First-principles data

Ti₂PtAl (I4/mmm, no. 139) | r²SCAN | calculated density 8.34 g/cm^3 | E_hull (compound itself excluded from the hull) 104 meV per atom | cohesive energy per atom 5.36 eV atom⁻¹ | density of states at the Fermi level 0.45 per eV per atom
NaMo₃Se₃ (P6₃/m, no. 176) | r2SCAN+rVV10 | calculated density 6.28 g/cm^3 | E_hull (compound itself excluded from the hull) -31 meV per atom | cohesive energy per atom 4.63 eV atom⁻¹